Simulation summary

NdAu₂Si₂ in I4/mmm
functional: DFT-r2SCAN
shear modulus: 55.8 GPa
Young's modulus: 145 GPa
Poisson ratio: 0.30
density: 10.4 g/cm³
hydrostatic bulk modulus: 122 GPa
universal anisotropy index: 0.48

SrNi₂Pt in R3̄m
functional: DFT-r2SCAN
shear modulus: 36.4 GPa
Young's modulus: 96.5 GPa
Poisson ratio: 0.33
density: 8.55 g/cm³
hydrostatic bulk modulus: 84.2 GPa
universal anisotropy index: 6.0

TaNi₆Zn in P6̄m2
functional: DFT-r2SCAN
shear modulus: 80.6 GPa
Young's modulus: 215 GPa
Poisson ratio: 0.34
density: 10.8 g/cm³
hydrostatic bulk modulus: 219 GPa
universal anisotropy index: 0.32

Mg2Rh4Pt2B in I4/mmm
functional: DFT-r2SCAN
shear modulus: 85.2 GPa
Young's modulus: 224 GPa
Poisson ratio: 0.32
density: 11.4 g/cm³
hydrostatic bulk modulus: 203 GPa
universal anisotropy index: 0.08

BaCaPdAl in R3m
functional: r2SCAN+rVV10
shear modulus: 6.4 GPa
Young's modulus: 17.5 GPa
Poisson ratio: 0.37
density: 3.89 g/cm³
hydrostatic bulk modulus: 22.0 GPa
universal anisotropy index: 3.4

Hf₂ZrPd₄As₄ in Pm
functional: DFT-r2SCAN
shear modulus: 55.2 GPa
Young's modulus: 146 GPa
Poisson ratio: 0.32
density: 9.81 g/cm³
hydrostatic bulk modulus: 133 GPa
universal anisotropy index: 0.22

Ca₂Rh₂Ge in C2/c
functional: DFT-r2SCAN
shear modulus: 32.1 GPa
Young's modulus: 85.1 GPa
Poisson ratio: 0.33
density: 5.81 g/cm³
hydrostatic bulk modulus: 79.0 GPa
universal anisotropy index: 0.46

NiPt8Al2 in C2/m
functional: DFT-r2SCAN
shear modulus: 68.0 GPa
Young's modulus: 186 GPa
Poisson ratio: 0.37
density: 17.3 g/cm³
hydrostatic bulk modulus: 230 GPa
universal anisotropy index: 0.70

CePtSn in P-62m
functional: DFT-r2SCAN
shear modulus: 49.3 GPa
Young's modulus: 127 GPa
Poisson ratio: 0.29
density: 10.8 g/cm³
hydrostatic bulk modulus: 102 GPa
universal anisotropy index: 0.08

YCuW₂O₈ in P2/c
functional: DFT-r2SCAN
shear modulus: 37.3 GPa
Young's modulus: 99.8 GPa
Poisson ratio: 0.34
density: 7.35 g/cm³
hydrostatic bulk modulus: 86.8 GPa
universal anisotropy index: 2.6

NaSmS2 in R-3m
functional: DFT-r2SCAN
shear modulus: 30.9 GPa
Young's modulus: 76.0 GPa
Poisson ratio: 0.23
density: 4.16 g/cm³
hydrostatic bulk modulus: 45.1 GPa
universal anisotropy index: 0.42

Hf₂Zr₂Co₂In₅ in P2/m
functional: DFT-r2SCAN
shear modulus: 62.8 GPa
Young's modulus: 156 GPa
Poisson ratio: 0.24
density: 9.26 g/cm³
hydrostatic bulk modulus: 102 GPa
universal anisotropy index: 0.19

TaVMn₂Ir₂Al₂ in P4̄m2
functional: DFT-r2SCAN
shear modulus: 141 GPa
Young's modulus: 356 GPa
Poisson ratio: 0.26
density: 12.1 g/cm³
hydrostatic bulk modulus: 252 GPa
universal anisotropy index: 0.01

Ta₅Fe₄Ru in P4/mmm
functional: DFT-r2SCAN
shear modulus: 85.3 GPa
Young's modulus: 227 GPa
Poisson ratio: 0.33
density: 13.9 g/cm³
hydrostatic bulk modulus: 221 GPa
universal anisotropy index: 0.05

Ca3Co2O7 in Cmc21
functional: r2SCAN+U
shear modulus: 65.9 GPa
Young's modulus: 172 GPa
Poisson ratio: 0.31
density: 4.46 g/cm³
hydrostatic bulk modulus: 148 GPa
universal anisotropy index: 0.37

Bi2Si3O9 in P63/m
functional: DFT-r2SCAN
shear modulus: 46.0 GPa
Young's modulus: 109 GPa
Poisson ratio: 0.19
density: 5.56 g/cm³
hydrostatic bulk modulus: 57.3 GPa
universal anisotropy index: 0.37

Zr₃Rh₂PdZnAl₂ in Amm2
functional: DFT-r2SCAN
shear modulus: 52.0 GPa
Young's modulus: 140 GPa
Poisson ratio: 0.35
density: 7.59 g/cm³
hydrostatic bulk modulus: 152 GPa
universal anisotropy index: 1.3

Mg4Rh3Zn in I4/mmm
functional: DFT-r2SCAN
shear modulus: 56.4 GPa
Young's modulus: 144 GPa
Poisson ratio: 0.28
density: 6.48 g/cm³
hydrostatic bulk modulus: 110 GPa
universal anisotropy index: 0.94

Sc₆Ir₅ in Immm
functional: DFT-r2SCAN
shear modulus: 65.3 GPa
Young's modulus: 171 GPa
Poisson ratio: 0.31
density: 10.4 g/cm³
hydrostatic bulk modulus: 149 GPa
universal anisotropy index: 0.12

Gd₂NCl₃ in Pbcn
functional: DFT-r2SCAN
shear modulus: 27.5 GPa
Young's modulus: 72.0 GPa
Poisson ratio: 0.31
density: 5.34 g/cm³
hydrostatic bulk modulus: 63.2 GPa
universal anisotropy index: 1.1

Y₂Rh₃Ge₅ in Ibam
functional: DFT-r2SCAN
shear modulus: 44.2 GPa
Young's modulus: 120 GPa
Poisson ratio: 0.35
density: 7.96 g/cm³
hydrostatic bulk modulus: 133 GPa
universal anisotropy index: 1.0

Ba₂RhO₃F in P4/nmm
functional: DFT-r2SCAN
shear modulus: 42.9 GPa
Young's modulus: 112 GPa
Poisson ratio: 0.31
density: 6.57 g/cm³
hydrostatic bulk modulus: 94.2 GPa
universal anisotropy index: 0.97

Sr₂AlO₃F in P4/nmm
functional: DFT-r2SCAN
shear modulus: 66.5 GPa
Young's modulus: 168 GPa
Poisson ratio: 0.26
density: 4.88 g/cm³
hydrostatic bulk modulus: 117 GPa
universal anisotropy index: 0.60

Cu₂C₄N₂H₄SI₂ in P1̄
functional: r2SCAN+rVV10
shear modulus: 8.4 GPa
Young's modulus: 21.8 GPa
Poisson ratio: 0.30
density: 3.67 g/cm³
hydrostatic bulk modulus: 17.1 GPa
universal anisotropy index: 1.1